Computed values

Calculations on the Mg-Pd-Ag-Zn compound MgPdAgZn (space group F-43m) with DFT (r2SCAN) yield a reflection dip wavelength λ_dip of 400 nm and a reflectivity at the dip wavelength of 28 %. With r2SCAN+rVV10, we obtain for CaLa3Se4 (calcium lanthanum selenide) (space group Pm-3m) a V_zz at the Ca nucleus of 0.00 ×10²¹ V/m², a V_zz at the La nucleus of -1.18 ×10²¹ V/m², a lanthanum electric field gradient (EFG) asymmetry parameter of 0.00, an abs(C_Q) for La of 5.90 MHz and a frequency of the uppermost La NQR line of 1.26 MHz. Calculations on Ni5Si2 (nickel silicide) (space group C2/c) with DFT (r2SCAN) yield an orbital-resolved DOS at E_F for Ni 3d (eV⁻¹ per Ni atom) of 0.50 and an orbital-resolved DOS at E_F for Si 3p (eV⁻¹ per Si atom) of 0.24. Calculations on the La-Ir-Pt-Al compound La2IrPt3Al4 (space group P-4m2) with DFT (r2SCAN) yield an orbital-resolved DOS at E_F for La 5d (eV⁻¹ per La atom) of 1.05, an orbital-resolved DOS at E_F for La 4f (eV⁻¹ per La atom) of 0.12, an orbital-resolved DOS at E_F for Ir 5d (eV⁻¹ per Ir atom) of 0.33, an orbital-resolved DOS at E_F for Pt 5d (eV⁻¹ per Pt atom) of 0.25 and an orbital-resolved DOS at E_F for Al 3p (eV⁻¹ per Al atom) of 0.65. Calculations on the La-Pt-Al compound La3Pt2Al9 (space group Immm) with DFT (r2SCAN) yield a plasma energy ħω_p of 3.13 eV, a root mean square (RMS) electron velocity on the Fermi surface of 4.45 ×10⁵ m/s, a product of electrical resistivity ρ and carrier mean free path λ of 23.9 ×10⁻¹⁶ Ω m², a lowest Drude plasma frequency of 2.39 eV, a highest plasma frequency ω_p in any direction of 3.45 eV and a resistivity scaling figure of merit ρλ for the best axis of 19.7 ×10⁻¹⁶ Ω m². With DFT (r2SCAN), we obtain for the Mg-Pt-Au compound Mg2Pt3Au3 (space group Pmmm) a ρλ along the worst axis of 17.1 ×10⁻¹⁶ Ω m². Calculations on pentacopper silicide (space group Cm) with DFT (r2SCAN) yield a bulk modulus of 162 GPa. With DFT (r2SCAN), we obtain for the La-Mg-Cu-Au compound LaMgCuAu (space group F-43m) an optical dielectric constant (real part, 633 nm) of -7.8 and an imaginary part of the dielectric constant at a wavelength of 633 nm of 13. Calculations on Dy3CoGaSe7 (dysprosium cobalt gallium selenide) (space group P63) with DFT (r2SCAN) yield an energy separation to the next valence band of the same spin of 0.00 eV. With DFT (r2SCAN), we obtain for the La-Co-Ni compound La2CoNi3 (space group R-3m) a bulk modulus of 94 GPa. Calculations on La3CoBi (space group I4/mcm) with r2SCAN+rVV10 yield an orbital-resolved DOS at E_F for La 5d (eV⁻¹ per La atom) of 0.61, an orbital-resolved DOS at E_F for La 4f (eV⁻¹ per La atom) of 0.078, an orbital-resolved DOS at E_F for Co 3d (eV⁻¹ per Co atom) of 0.21, an orbital-resolved DOS at E_F for Bi 6s (eV⁻¹ per Bi atom) of 0.010 and an orbital-resolved DOS at E_F for Bi 6p (eV⁻¹ per Bi atom) of 0.089. Calculations on the Cu-Zn-Al compound Cu3Zn2Al2 (space group R-3m) with DFT (r2SCAN) yield an average QTAIM charge of Cu of -1.03 e, an average QTAIM charge of Zn of 0.09 e and an average QTAIM charge of Al of 1.46 e.